DFT results

crystal; space group; experiment; functional; result
TiCoLa2S5; Pnma, orthorhombic; -; r2SCAN+rVV10; "ρ_calc 5.05 g/cm^3; formation energy with respect to competing phases 58 meV/atom; cohesive energy (E_coh) 5.64 eV atom⁻¹"
Al8Pd4NiFe3; Pm-3m, cubic; -; r2SCAN+rVV10; "ρ_calc 6.94 g/cm^3; formation energy with respect to competing phases 18 meV/atom; cohesive energy (E_coh) 4.83 eV atom⁻¹; electronic density of states at the Fermi level N(EF) 0.30 per eV per atom"
PbAu2O5; P1; -; r2SCAN+rVV10; "ρ_calc 9.81 g/cm^3; formation energy with respect to competing phases 57 meV/atom; cohesive energy (E_coh) 3.62 eV atom⁻¹; electronic density of states at the Fermi level N(EF) 0.06 per eV per atom"
GaFe3N4; I-42m, tetragonal; -; r2SCAN; "ρ_calc 5.43 g/cm^3; formation energy with respect to competing phases 60 meV/atom; cohesive energy (E_coh) 4.71 eV atom⁻¹"
Au5Ru3; C2/m, monoclinic; -; r2SCAN; "ρ_calc 16.66 g/cm^3; formation energy with respect to competing phases 40 meV/atom; cohesive energy (E_coh) 4.46 eV atom⁻¹; electronic density of states at the Fermi level N(EF) 0.49 per eV per atom"
K3TiMn2Sb3Te; Cm; -; r2SCAN+rVV10; "ρ_calc 3.69 g/cm^3; formation energy with respect to competing phases 166 meV/atom; cohesive energy (E_coh) 3.07 eV atom⁻¹"
Pd3Sc7H8; P4/mmm, tetragonal; -; r2SCAN; "ρ_calc 4.97 g/cm^3; formation energy with respect to competing phases 10 meV/atom; cohesive energy (E_coh) 4.08 eV atom⁻¹; electronic density of states at the Fermi level N(EF) 0.39 per eV per atom"
Ni5CuSbSe2; I4mm; -; r2SCAN; "ρ_calc 8.20 g/cm^3; cohesive energy (E_coh) 4.05 eV atom⁻¹; electronic density of states at the Fermi level N(EF) 0.665 per eV per atom"
Mg2SiO4; Pnma, orthorhombic; density 3.27 g/cm³ (olivine); r2SCAN; "ρ_calc 3.64 g/cm^3; formation energy with respect to competing phases 280 meV/atom; cohesive energy (E_coh) 5.58 eV atom⁻¹"
Mn3BaSe4; P6522, hexagonal; -; r2SCAN; "ρ_calc 4.64 g/cm^3; formation energy with respect to competing phases 38 meV/atom; cohesive energy (E_coh) 4.01 eV atom⁻¹"
GaScTe2Se; P21/c, monoclinic; -; r2SCAN+rVV10; "ρ_calc 5.10 g/cm^3; cohesive energy (E_coh) 4.05 eV atom⁻¹"
GaCoGe2; I4/mmm, tetragonal; -; r2SCAN; "ρ_calc 6.83 g/cm^3; formation energy with respect to competing phases 258 meV/atom; cohesive energy (E_coh) 3.68 eV atom⁻¹; electronic density of states at the Fermi level N(EF) 0.33 per eV per atom"
CH2ClF; P21, monoclinic; -; rev-vdW-DF2; "ρ_calc 1.70 g/cm^3; formation energy with respect to competing phases 226 meV/atom"
NbS; P-6m2, hexagonal; -; r2SCAN; "ρ_calc 6.64 g/cm^3; formation energy with respect to competing phases 83 meV/atom; cohesive energy (E_coh) 5.76 eV atom⁻¹; electronic density of states at the Fermi level N(EF) 0.63 per eV per atom"
V3PdSb3; C2/c; -; r2SCAN+rVV10; "ρ_calc 7.71 g/cm^3; cohesive energy (E_coh) 4.24 eV atom⁻¹; electronic density of states at the Fermi level N(EF) 0.529 per eV per atom"
B2 TiNi; Pm-3m; density 6.45 g/cm³ (austenite, typical value for wire); r2SCAN; "ρ_calc 6.63 g/cm^3; formation energy with respect to competing phases 71 meV/atom; cohesive energy (E_coh) 5.00 eV atom⁻¹; electronic density of states at the Fermi level N(EF) 1.23 per eV per atom"
Zr7C2; P63/mmc, hexagonal; -; r2SCAN; "ρ_calc 6.29 g/cm^3; formation energy with respect to competing phases 35 meV/atom; cohesive energy (E_coh) 6.58 eV atom⁻¹; electronic density of states at the Fermi level N(EF) 0.43 per eV per atom"
BeCd2Te3; P61, hexagonal; -; r2SCAN+rVV10; "ρ_calc 5.71 g/cm^3; formation energy with respect to competing phases 29 meV/atom; cohesive energy (E_coh) 2.81 eV atom⁻¹"
TlGeSe3; Cc, monoclinic; -; r2SCAN+rVV10; "ρ_calc 5.97 g/cm^3; formation energy with respect to competing phases 5 meV/atom; cohesive energy (E_coh) 3.26 eV atom⁻¹"
Cu5Ca2N3; P1, triclinic; -; r2SCAN; "ρ_calc 5.57 g/cm^3; formation energy with respect to competing phases 43 meV/atom; cohesive energy (E_coh) 4.15 eV atom⁻¹; electronic density of states at the Fermi level N(EF) 0.18 per eV per atom"
Sn3TiSb5; Pm, monoclinic; -; r2SCAN+rVV10; "ρ_calc 6.90 g/cm^3; formation energy with respect to competing phases 42 meV/atom; cohesive energy (E_coh) 3.37 eV atom⁻¹; electronic density of states at the Fermi level N(EF) 0.35 per eV per atom"
SiF4; I-43m, cubic; density 2.18 g/cm³; r2SCAN+D4; "ρ_calc 2.34 g/cm^3; formation energy with respect to competing phases -3342 meV/atom"
Ge5Te3; P-3m1, trigonal; -; r2SCAN+rVV10; "ρ_calc 5.81 g/cm^3; formation energy with respect to competing phases 72 meV/atom; cohesive energy (E_coh) 3.46 eV atom⁻¹; electronic density of states at the Fermi level N(EF) 0.33 per eV per atom"
Cu2GeMoO6; Ima2, orthorhombic; -; r2SCAN; "ρ_calc 4.93 g/cm^3; cohesive energy (E_coh) 4.92 eV atom⁻¹"